Calculated properties

We ran HSE06 on Ti₅CuNi₂ intermetallic [I4/mmm] (remark: doubtful: the cell and its end members may not have kept one structure) and found that its mixing enthalpy with respect to Im3̄m Ti₅Ni₃ and Im3̄m Ti₅Cu₃ is -0.222 meV per atom.